Simulation summary

[r2SCAN+D4] CaCu6O8 (Fm-3m), neutral H interstitial, 30-atom cell: DOS near E_F (about ±0.4 eV) = 0.414 states/eV per atom
[HSE06 hybrid DFT] Mg-Ag-Sn compound MgAgSn (#139), (110) surface, 6.8 Å film: vacuum work function = 4.18 eV
[r2SCAN meta-GGA] Hf-Ru-Ga compound HfRuGa (#189), (10-10) surface, 12.1 Å film: nearest-neighbor distance averaged over all atoms = 2.606 angstrom, slab thickness d between the centres of the outermost atoms = 10.94 angstrom, minimum nearest-neighbour distance = 2.457 angstrom
[DFT (PBEsol)] cobalt aluminum silicide Co2AlSi2 (#164), zirconium at the aluminum position (Zr(Al)), 1 in 9: DOS near E_F (about ±0.4 eV) = 0.319 states/eV per atom
[AM05] SrAgAuSnS4 (#5): harmonic mean of the directional hole effective masses = 0.380 m_0, energy relative to the composition-weighted average of SrAu2SnS4 and SrAg2SnS4 in their I222 forms = 2.715 meV per atom
[BLYP] Rh-Ga compound RhGa4 (#114): DOS near E_F (about ±0.2 eV) = 0.292 states/eV per atom
[N12-SX] In2HfO5, (001) film, about 11 Å thick (on the ordered crystal's own axes), with Ga for the outermost In: electron affinity = 3.87 eV
[MS-B86bl] scandium orthoniobate(110) surface (#12), 7.4 Å film: VBM depth below vacuum = 6.88 eV
[HSE06 hybrid DFT] calcium lanthanum copper silicide CaLa2Cu4Si4 (#71), neutral copper-on-silicon antisite defect (Cu(Si)) (3-fold site), 33-atom cell, from the pure elements (remark: doubtful: it includes the strain energy of another functional's geometry): energy of formation = 1.36 eV
[DFT-LDA] vanadium tantalum oxide VTaO4 (#14), (010) surface, 7.0 Å film: net magnetic moment μ = 0.29 μB per atom
[MS1] Mg2LaSi2 (P4/mmm), neutral Si interstitial, 40-atom cell, from the pure elements (remark: doubtful: it includes the strain energy of another functional's geometry): energy of formation = 2.61 eV
[HSE06 hybrid DFT] Ga3Al2InSb3As3 (#1): theoretical band-gap energy = 0.69 eV
[HSE06 hybrid DFT] ordered In0.5Al0.5Se(100) surface (#2), 14.8 Å film: theoretical lowest direct bandgap = 1.819 eV
[HSE06 hybrid DFT] Sc-Co-Al compound Sc2Co3Al (#166), cadmium at the aluminum position (Cd(Al)), 1 in 4 (remark: doubtful: it includes the strain energy of another functional's geometry): substitution energy = -7.92 eV
[r2SCAN meta-GGA] Mg3PtPd2Ga3 (P-62m), (10-10) surface, 18.0 Å film: E_surf = 1.26 J/m2
[r2SCAN meta-GGA] barium iridium rhodium silicide BaIrRhSi2 (#119), neutral iridium-on-silicon antisite defect (Ir(Si)), 25-atom cell: DOS near E_F (about ±0.4 eV) = 0.405 states/eV per atom
[r2SCAN meta-GGA] La-Ni-Au compound LaNi4Au (#187), neutral vacant nickel site (Va(Ni)) (8-fold site), 36-atom cell (remark: doubtful): total magnetic moment per cell = 7.444 μB
[DFT (PBEsol)] Ti-Co-Al compound TiCo2Al2 (#139), lead at the aluminum position (Pb(Al)), 1 in 10: substitution energy = 2.01 eV
[DFT (PBEsol)] MnPt2Sn4 (R-3m), (10-11) surface, 11.1 Å film: vacuum work function = 4.32 eV
[HSE06 hybrid DFT] B19 NbPt(100) surface, 11.5 Å film: theoretical band-gap energy = 0.00 eV; vs lab value: bulk NbPt (phase not stated): band gap = 0 eV (a metal, no gap)
[r2SCAN+rVV10] gallium orthoniobate (#12), zinc at the gallium position (Zn(Ga)), 25% Zn: total magnetic moment per cell = 1 μB, largest on-site spin moment = 0.252 μB
[DFT (PBEsol)] Hf-Cr-Ru-Al compound HfCrRuAl (#216), (110) surface, 15.4 Å film: E_surf = 2.47 J/m2
[rMS-RPBEl] La-Ga compound LaGa3 (#194), lead at the gallium position (Pb(Ga)), 1 in 18 (remark: doubtful: it includes the strain energy of another functional's geometry): substitution energy = 0.72 eV
[r2SCAN+SOC] Cu2Sb2Se5, neutral Se-on-Cu antisite in a sheet, 36-atom cell (remark: doubtful): vacuum work function = 5.60 eV